First-principles data

monoclinic Na2AgGdBr6 in C2 by r2SCAN+rVV10 => effective hole mass 3° away from the [101] direction 1.3 mₑ, hole effective mass along b 4.5 mₑ, effective hole mass 3° away from the [10−1] direction 47 mₑ